Simulation summary

## ScZr6N8 (Fm-3m)
r2SCAN results
volume: 12.5 Å³/atom

## PbScS3 (R-3)
r2SCAN results
volume: 26.3 Å³/atom